| crystal | symmetry | functional | remark | heat of formation [eV atom⁻¹] | experiment |
|---|---|---|---|---|---|
| Ge2HfSnO6 | P4/mmm | DFT (PBEsol) | - | -1.61 | - |
| CuSe | F-43m, no. 216 | PET-MAD-S 1.6 (machine-learned potential) | - | -0.20 | CuSe (hexagonal, P63/mmc): formation enthalpy = -40 kJ/mol |
| Hg2MgS3 | P3m1, no. 156 | WC | doubtful: it includes the strain energy of another functional's geometry | -0.59 | - |
| WPCl | P-6m2, no. 187 | PBE+D3(BJ) | - | 0.01 | - |
| Sn2Cs2Cl3Br3 | Pmm2, no. 25 | optB88-vdW | doubtful: it includes the strain energy of another functional's geometry | -1.60 | - |
| Al5Rh4Co | P4/m, no. 83 | PET-OMat-S (machine-learned potential) | - | -0.98 | - |
| BaHfO2 | R3m | r2SCAN meta-GGA | doubtful: it includes the strain energy of another functional's geometry | -2.50 | - |
| ZrSi5N8 | Pm, no. 6 | vdW-DF-C09 | doubtful: it includes the strain energy of another functional's geometry | -1.32 | - |
| ordered HgS0.875Se0.125 | P3m1, no. 156 | PET-OMAD-S (machine-learned potential) | - | -0.19 | - |
| TiSiC2 | P6_3mc, no. 186 | optB88-vdW | doubtful: it includes the strain energy of another functional's geometry | -0.18 | - |
| monoclinic HfO2 | P2_1/c, no. 14 | PW91 | doubtful: it includes the strain energy of another functional's geometry | -3.54 | formation enthalpy = -1144.7 kJ/mol (monoclinic, 298 K) |
| ScInNAs | P3m1, no. 156 | r2SCAN meta-GGA | - | -0.78 | - |